Calculated properties

the reaction Ni(CH2CHCH2)2* → Ni(CH2CHCH2)* + CH2CHCH2* on Si-terminated NiSi2(111) precovered with 7.8 Cl per nm² (1.15 nm² cell) was studied in harmonic transition-state theory on optB88-vdW//rev-vdW-DF2 (remark: the same calculation in rev-vdW-DF2 missed its lab check on clean surfaces' barriers; it may split as it lands; the surface itself rearranges; the layer rearranges into a higher form than its reference, and a lower one may exist; may be too fast, as any rise to the separated fragments isn't counted), where its log10 of the forward rate constant in s⁻¹ at 200 °C equals 0.2, its log10 of the forward rate constant in s⁻¹ at 300 °C equals 2.1 and its log10 of the forward rate constant in s⁻¹ at 400 °C equals 3.4.
Within r2SCAN, an O atom (bonded to 1 In and 3 Zn; to 2 In and 2 Zn without the defect; 2.94 Å from the defect) at interstitial H (charge +1; as a hydroxyl; nearest metals Zn at 2.4 Å, Zn at 2.4 Å, Zn at 2.5 Å, In at 2.7 Å and Zn at 2.8 Å) in amorphous indium gallium zinc oxide with an atomic ratio of In:Ga:Zn = 1:1:2 (remark: such values missed their lab check; a learned potential made the glass; includes a lasting rearrangement of the glass) is found to have a C_Q (e²qQ/h) of ¹⁷O of 3.79 MHz and a η (EFG) of 0.43.
The ligand transfer F* + BFCl2 → Cl* + BF2Cl, which hands Cl to a top Zn atom (originally bonded to 4 F and 1 O) on fluorinated hexagonal wurtzite (P6_3mc) ZnO(10-10) with 11.9 F/nm² (lateral cell area of 1.34 nm²) was studied in RPBE//r2SCAN+rVV10 (remark: not checked against measurements; the surface is metastable, as it has a lower form), where its ΔE_ads before reaction (negative if bound) equals 0.08 eV, its ΔE (separated reactants → separated products) equals -0.97 eV, its energy of the adsorbed product state with respect to the separated reactants equals -0.79 eV and its E_des of the gaseous product equals -0.19 eV.
Within PBEsol on r2SCAN+rVV10 geometries, (001)-oriented polar orthorhombic Hf0.5Zr0.5O2 (space group Pca2_1) between short-circuited zirconium-terminated ZrB2(0001) electrodes (monodomain ordered-alloy ferroelectric 8 cation layers thick, AlB2-type ZrB2 constrained to its in-plane lattice, abrupt interfaces, polarization with respect to Fm-3m fluorite) (remark: the same calculation in r2SCAN+rVV10 missed its lab check; includes any change in the interface's bonding) is found to have an n-type SBH difference between polarization states (away from minus toward the electrode) of 0.64 eV.